Calculations on a bilayer of WSiGeN4 (N-Ge-N-W-N-Si-N from the bottom) on WSiGeN4 (N-Si-N-W-N-Ge-N from the bottom) in AbBcBbA CbBaBbC stacking (bottom-up stacking notation, uppercase anions) with optB86b-vdW (remark: not checked against measurements) yield an Ev vs. top-surface vacuum level of -5.068 eV and a conduction band minimum relative to the top vacuum level of -3.496 eV. Calculations on monolayer WS2 on a polar monolayer of α-In2Se3 (√7×√7 on 2×2 cells, rotated by 19°, the polar layer strained to fit, the polar layer's dipole towards WS2, which lies on its fourfold side) with r2SCAN+rVV10 (remark: not checked against measurements) yield a valence band top relative to E_vac on the upper side, at the folded-zone K point of the supercell of -5.616 eV, a VBM weight on layer 1 from the bottom of 100 %, a VBM weight on layer 2 from the bottom of 0.00 %, a conduction band edge Ec at the supercell Γ point with respect to the vacuum above the slab of -4.541 eV, a contribution of layer 1 from the bottom to the conduction band minimum of 92 % and a contribution of layer 2 from the bottom to the conduction band minimum of 8 %. With rev-vdW-DF2, we obtain for a parallel bilayer of MgBr2 in AbC BcA stacking (sites lettered from the bottom, anions in capitals) (remark: not checked against measurements) an Ev vs. top-surface vacuum level of -7.486 eV and a conduction band minimum relative to the top vacuum level of -2.943 eV. Calculations on a bilayer of SnSSe (S-Sn-Se from the bottom) on ZrS2 in AbC BaC stacking (site order bottom to top, uppercase = anion, coherently strained layers) with rev-vdW-DF2 with spin-orbit coupling (remark: not checked against measurements) yield a zone-center VBM energy with the top-side vacuum level set to zero of -5.866 eV, a VBM weight on layer 1 from the bottom of 0.00 %, a VBM weight on layer 2 from the bottom of 100 %, a conduction band minimum at M relative to the top vacuum level of -5.290 eV, a contribution of layer 1 from the bottom to the conduction band minimum of 40 % and a contribution of layer 2 from the bottom to the conduction band minimum of 60 %. Calculations on a 4-layer stack of GaSe in AbbA CaaC AccA CaaC stacking (sites lettered from the bottom, anions in capitals) with HSE06 on r2SCAN+rVV10 geometries (remark: not checked against measurements) yield a valence band edge position EV relative to E_vac above the slab (at 0.08 of the path from Γ to M) of -5.733 eV, a VBM weight on layer 1 from the bottom of 15 %, a VBM weight on layer 2 from the bottom of 37 %, a VBM weight on layer 3 from the bottom of 35 %, a VBM weight on layer 4 from the bottom of 13 % and an energy of the conduction band bottom at the zone centre with the top-side vacuum level set to zero of -3.599 eV. Calculations on a bilayer of SnSSe (S-Sn-Se from the bottom) in AbC AbC stacking (bottom-up stacking notation, uppercase anions) with LDA (remark: not checked against measurements) yield an Ev vs. top-surface vacuum level of -6.009 eV and a conduction band minimum relative to the top vacuum level of -5.289 eV. Calculations on two-layer MgCl2 with antiparallel alignment and atomic planes ordered AbC AcB from bottom to top (bottom-up stacking notation, uppercase anions) with LDA (remark: not checked against measurements) yield an Ev vs. top-surface vacuum level of -8.282 eV and a conduction band minimum relative to the top vacuum level of -2.442 eV. With optB86b-vdW, we obtain for 5-layer MoSe2 with stacking order AbA-CaC-AbA-BcB-CaC (bottom-up stacking notation, uppercase anions) (remark: not checked against measurements) an Ev vs. top-surface vacuum level of -5.267 eV and a conduction band minimum relative to the top vacuum level of -4.359 eV. Calculations on SnSSe(Se-Sn-S)/ZrSe2 in AbC BcA stacking, SnSSe on top and its atoms listed from the bottom (site order bottom to top, uppercase = anion, coherently strained layers) with LDA (remark: not checked against measurements; rough, as the gap is nearly or fully closed) yield an Ev vs. top-surface vacuum level of -6.032 eV and a conduction band minimum relative to the top vacuum level of -5.919 eV. Calculations on two GaSe-type In2SSe layers, Se-In-In-S (from the bottom) on S-In-In-Se (from the bottom), AbbA CbbC stacked (bottom-up stacking notation, uppercase anions) with rev-vdW-DF2 (remark: not checked against measurements) yield an Ev vs. top-surface vacuum level of -6.144 eV and a conduction band minimum relative to the top vacuum level of -5.106 eV. With rev-vdW-DF2 with spin-orbit coupling, we obtain for a bilayer of ZrSSe (Se-Zr-S from the bottom) on ZrSe2 in AbC BaC stacking (site order bottom to top, uppercase = anion, coherently strained layers) (remark: not checked against measurements; rough, as the gap is nearly or fully closed) a zone-center VBM energy with the top-side vacuum level set to zero of -5.561 eV, a VBM weight on layer 1 from the bottom of 98 %, a VBM weight on layer 2 from the bottom of 2 %, a conduction band minimum at M relative to the top vacuum level of -5.411 eV, a contribution of layer 1 from the bottom to the conduction band minimum of 99 % and a contribution of layer 2 from the bottom to the conduction band minimum of 1 %. Calculations on the ZrSSe-on-HfSe2 bilayer, AbC AbC stacked, with the ZrSSe layer ordered Se-Zr-S upward (site order bottom to top, uppercase = anion, coherently strained layers) with optB86b-vdW (remark: not checked against measurements) yield an Ev vs. top-surface vacuum level of -5.617 eV and a conduction band minimum relative to the top vacuum level of -5.311 eV. Calculations on an SnS-type monolayer of SnSiS2 (Si and S above, Sn and S below) (relaxed from a polar start) with PBEsol with spin-orbit coupling (remark: not checked against measurements; another form is lower than the polar one) yield a valence band top relative to E_vac above the layer, at k = 0.78 kX on Γ–X of -5.345 eV and a CBM energy at 0.91 of the distance from Γ to Y, referenced to the top-surface vacuum level of -4.621 eV. With HSE06 on r2SCAN+rVV10 geometries, we obtain for a homobilayer of antiparallel GaSe-type InTe in the AbbA BaaB configuration (bottom-up stacking notation, uppercase anions) (remark: not checked against measurements) a valence band edge Ev relative to the upper vacuum level (at fractional position 0.12 along the line from Γ to K) of -5.509 eV, a VBM weight on layer 1 from the bottom of 50 %, a VBM weight on layer 2 from the bottom of 50 %, a conduction band minimum at M relative to the top vacuum level of -3.814 eV, a contribution of layer 1 from the bottom to the conduction band minimum of 50 % and a contribution of layer 2 from the bottom to the conduction band minimum of 50 %. Calculations on a parallel bilayer of CdI2-type ZnBr2 on PtSe2 in AbC AbC stacking (sites lettered from the bottom, anions in capitals, strained to a common lattice) with LDA (remark: not checked against measurements) yield an Ev vs. top-surface vacuum level of -5.599 eV and a conduction band minimum relative to the top vacuum level of -4.213 eV. Calculations on a bilayer of H-WSeTe (Se-W-Te from the bottom) in AbA CbC stacking (sites lettered from the bottom, anions in capitals) with rev-vdW-DF2 with spin-orbit coupling (remark: not checked against measurements) yield an Ev(K) vs. top-surface vacuum level of -4.043 eV, a VBM weight on layer 1 from the bottom of 99 %, a VBM weight on layer 2 from the bottom of 1 %, a CBM energy at 0.58 of the distance from Γ to K, referenced to the top-surface vacuum level of -3.485 eV, a contribution of layer 1 from the bottom to the conduction band minimum of 8 % and a contribution of layer 2 from the bottom to the conduction band minimum of 92 %. With LDA, we obtain for a bilayer of GaSe-type Ga2SSe (S-Ga-Ga-Se from the bottom) in AbbA CbbC stacking (bottom-up stacking notation, uppercase anions) (remark: not checked against measurements) an Ev vs. top-surface vacuum level of -5.604 eV and a conduction band minimum relative to the top vacuum level of -3.907 eV. With rev-vdW-DF2 with spin-orbit coupling, we obtain for a bilayer of SnSSe (Se-Sn-S from the bottom) on SnS2 in AbC BaC stacking (site order bottom to top, uppercase = anion, coherently strained layers) (remark: not checked against measurements) a zone-center VBM energy with the top-side vacuum level set to zero of -6.244 eV, a VBM weight on layer 1 from the bottom of 0.00 %, a VBM weight on layer 2 from the bottom of 100 %, a conduction band minimum at M relative to the top vacuum level of -5.795 eV, a contribution of layer 1 from the bottom to the conduction band minimum of 86 % and a contribution of layer 2 from the bottom to the conduction band minimum of 14 %. Calculations on monolayer ZrSSe on monolayer GaSe, S-Zr-Se from the bottom, in AbbA CaB stacking (site order bottom to top, uppercase = anion, coherently strained layers) with LDA (remark: not checked against measurements) yield an Ev vs. top-surface vacuum level of -5.978 eV and a conduction band minimum relative to the top vacuum level of -5.471 eV. With rev-vdW-DF2, we obtain for 6L WS2 with layer sequence AbA–BcB–AbA–CaC–BcB–CaC (bottom to top) (bottom-up stacking notation, uppercase anions) (remark: not checked against measurements) an Ev vs. top-surface vacuum level of -5.285 eV and a conduction band minimum relative to the top vacuum level of -4.278 eV. With r2SCAN+rVV10, we obtain for an NbOI2-type monolayer of TiOBr2 (relaxed from a polar start) (remark: not checked against measurements) a zone-center VBM energy with the top-side vacuum level set to zero of -7.041 eV and an energy of the conduction band bottom at the zone centre with the top-side vacuum level set to zero of -5.405 eV. Calculations on a PtS2 monolayer on a polar CuBiP2S6 monolayer (polar layer strained into a √3×√3 on 1×1 coincidence cell at 30° rotation, with both its copper side and its dipole facing PtS2) with optB86b-vdW (remark: not checked against measurements) yield an Ev vs. top-surface vacuum level of -6.065 eV and a conduction band minimum relative to the top vacuum level of -4.737 eV. Calculations on a bilayer of α-In2Se3-type In2S3 (fourfold side down) on α-In2Se3-type In2S3 (fourfold side up) in AcBbA BcCaB stacking (under a vertical pressure of 8 GPa, sites lettered from the bottom, anions in capitals) with rev-vdW-DF2 with spin-orbit coupling (remark: not checked against measurements; a layer's own planes slip at some shifts, so it may keep its form only by symmetry) yield a valence band edge position EV relative to E_vac above the slab (at 0.38 of the path from Γ to M) of -7.243 eV, a VBM weight on layer 1 from the bottom of 98 %, a VBM weight on layer 2 from the bottom of 2 %, an energy of the conduction band bottom at the zone centre with the top-side vacuum level set to zero of -6.290 eV, a contribution of layer 1 from the bottom to the conduction band minimum of 41 % and a contribution of layer 2 from the bottom to the conduction band minimum of 59 %. Calculations on a bilayer of boron phosphide on MoSSe (S-Mo-Se from the bottom) in AbA Ba stacking (sites lettered from the bottom, anions in capitals, strained to a common lattice) with LDA (remark: not checked against measurements) yield an Ev vs. top-surface vacuum level of -5.351 eV and a conduction band minimum relative to the top vacuum level of -4.511 eV. Calculations on an NbOI2-type monolayer of NbOCl2 (at +4% strain along the halogen-bridged axis with the other axis held, relaxed from a polar start) with LDA (remark: not checked against measurements) yield an Ev vs. top-surface vacuum level of -6.045 eV and a conduction band minimum relative to the top vacuum level of -5.508 eV. With optB86b-vdW, we obtain for a bilayer of GaSe-type GaInS2 (S-In-Ga-S from the bottom) on SnSe2 in AbC BccB stacking (site order bottom to top, uppercase = anion, coherently strained layers) (remark: not checked against measurements) an Ev vs. top-surface vacuum level of -5.692 eV and a conduction band minimum relative to the top vacuum level of -5.078 eV. Calculations on two-layer MgI2 with antiparallel alignment and atomic planes ordered AbC AcB from bottom to top (bottom-up stacking notation, uppercase anions) with r2SCAN+rVV10 (remark: not checked against measurements) yield a zone-center VBM energy with the top-side vacuum level set to zero of -6.710 eV, a VBM weight on layer 1 from the bottom of 53 %, a VBM weight on layer 2 from the bottom of 47 %, a conduction band minimum at M relative to the top vacuum level of -2.580 eV, a contribution of layer 1 from the bottom to the conduction band minimum of 37 % and a contribution of layer 2 from the bottom to the conduction band minimum of 63 %. With rev-vdW-DF2, we obtain for AA-stacked bilayer 1T-CdCl2 (bottom-up stacking notation, uppercase anions) (remark: not checked against measurements) an Ev vs. top-surface vacuum level of -8.100 eV and a conduction band minimum relative to the top vacuum level of -4.474 eV. Calculations on AbA BcB-stacked Janus bilayer MoSSe (Se-Mo-S/S-Mo-Se) (with +4% biaxial strain applied, stacking notation starts at the bottom, capitals mark anions) with rev-vdW-DF2 (remark: not checked against measurements) yield an Ev vs. top-surface vacuum level of -4.749 eV and a conduction band minimum relative to the top vacuum level of -4.525 eV. Calculations on an antiparallel bilayer of H-WTe2 on SnS2 in AbC AcA stacking (site order bottom to top, uppercase = anion, coherently strained layers) with HSE06 on r2SCAN+rVV10 geometries (remark: not checked against measurements) yield an Ev(K) vs. top-surface vacuum level of -5.074 eV, a VBM weight on layer 1 from the bottom of 1 %, a VBM weight on layer 2 from the bottom of 99 %, a conduction band minimum at M relative to the top vacuum level of -4.675 eV, a contribution of layer 1 from the bottom to the conduction band minimum of 95 % and a contribution of layer 2 from the bottom to the conduction band minimum of 5 %. With HSE06 on r2SCAN+rVV10 geometries, we obtain for 2D PbSnS2 (SnS prototype), top Sn+S, bottom Pb+S (energy-minimized from a polar starting model) (remark: not checked against measurements) a valence band top relative to E_vac above the layer, at k = 0.80 kX on Γ–X of -5.148 eV and a CBM energy at 0.85 of the distance from Γ to Y, referenced to the top-surface vacuum level of -3.055 eV. With r2SCAN+rVV10, we obtain for a bilayer of GaSe-type Ga2SeTe (Te-Ga-Ga-Se from the bottom) on ZrSe2 in AbC AbbA stacking (sites lettered from the bottom, anions in capitals, strained to a common lattice) (remark: not checked against measurements; rough, as the gap is nearly or fully closed) a zone-center VBM energy with the top-side vacuum level set to zero of -5.464 eV, a VBM weight on layer 1 from the bottom of 0.00 %, a VBM weight on layer 2 from the bottom of 100 %, a conduction band minimum at M relative to the top vacuum level of -5.333 eV, a contribution of layer 1 from the bottom to the conduction band minimum of 99 % and a contribution of layer 2 from the bottom to the conduction band minimum of 1 %.